Computed values

With PBEsol on r2SCAN+rVV10 geometries, we obtain for a zero-bias MIM junction of FE Hf₀.₅Zr₀.₅O₂(001) (Pca2_1) with Mo(110) on both sides (8 cation planes thick, ordered alloy, bcc Mo strained to fit the film, abrupt single-domain model, polarization counted from cubic fluorite, with Al in place of all the outermost cations and 1/2 O removed for each outermost cation at its top interface) (remark: not checked against measurements) a ΦBn(P↑) − ΦBn(P↓), averaged over both interfaces of -0.77 eV and an up-polarity energy with respect to down polarity of -0.42 J m⁻².
With PBEsol on r2SCAN+rVV10 geometries, we obtain for a wurtzite Al₀.₆₇Sc₀.₃₃N(0001) capacitor with short-circuited Al(111) electrodes (8 cation planes thick, ordered alloy with zigzag chains of the rarer cation, fcc Al strained to fit the film, abrupt single-domain model, with 1/3 H added for each outermost cation at its top interface) (remark: not checked against measurements; an electrode reconstructed) a ΦBn(P↑) − ΦBn(P↓), averaged over both interfaces of -0.21 eV and an up-polarity energy with respect to down polarity of -0.01 J m⁻².
Calculations on a shorted capacitor of polar (Pca21) Hf0.5Zr0.5O2 (111) between Ru(0001) electrodes (6 cation planes thick, ordered alloy, hcp Ru strained to fit the film, abrupt single-domain model, polarization counted from cubic fluorite, with 1/4 O added for each outermost cation at its top interface) with TASK on r2SCAN+rVV10 geometries (remark: not checked against measurements) yield a ΦBn(P↑) − ΦBn(P↓), averaged over both interfaces of -0.07 eV.
Calculations on a tetragonal P4mm PbTiO₃(001) ferroelectric capacitor with Pt(001) electrodes under short-circuit boundary conditions (17 cation planes thick, ending in PbO, fcc Pt strained to fit the film, abrupt single-domain model, with La in place of all the outermost cations at its top interface) with r2SCAN+rVV10 (remark: not checked against measurements; carriers spilled into the film in r2SCAN+rVV10, so barriers and fields reflect a pinned band edge, not the interface; a band edge is near the Fermi level in r2SCAN+rVV10, so carriers may spill into the film) yield a ΦBn(P↑) − ΦBn(P↓), averaged over both interfaces of -1.04 eV.
With RPBE on r2SCAN+rVV10 geometries, we obtain for a shorted capacitor of polar (Pca21) Hf0.5Zr0.5O2 (001) between Ti-ended TiN(111) electrodes (8 cation planes thick, ordered alloy, rock-salt TiN strained to fit the film, abrupt single-domain model, polarization counted from cubic fluorite, with 1/2 O added for each outermost cation at its top interface) (remark: not checked against measurements) a ΦBn(P↑) − ΦBn(P↓), averaged over both interfaces of 0.06 eV and an up-polarity energy with respect to down polarity of 0.09 J m⁻².
Calculations on a shorted capacitor of tetragonal (P4mm) PbTiO3 (001) between SrO-ended SrRuO3(001) electrodes (17 cation planes thick, ending in TiO2, cubic perovskite SrRuO3 strained to fit the film, abrupt single-domain model, with Zr in place of all the outermost cations at its top interface) with PBEsol on r2SCAN+rVV10 geometries (remark: not checked against measurements; sensitive to spin; a band edge is near the Fermi level in r2SCAN+rVV10, so carriers may spill into the film; carriers spilled into the film in r2SCAN+rVV10, so barriers and fields reflect a pinned band edge, not the interface) yield a ΦBn(P↑) − ΦBn(P↓), averaged over both interfaces of 0.49 eV.
With r2SCAN+rVV10, we obtain for a zero-bias MIM junction of FE Hf₀.₅Zr₀.₅O₂(001) (Pca2_1) with W(110) on both sides (8 cation planes thick, ordered alloy, bcc W strained to fit the film, abrupt single-domain model, polarization counted from cubic fluorite, with 1 O added for each outermost cation at its top interface) (remark: not checked against measurements) a ΦBn(P↑) − ΦBn(P↓), averaged over both interfaces of -0.57 eV, an up-polarity energy with respect to down polarity of -0.05 J m⁻² and a top electrode (TE) bias at which neither polarisation direction is energetically favoured (first-order approximation) of 0.05 V.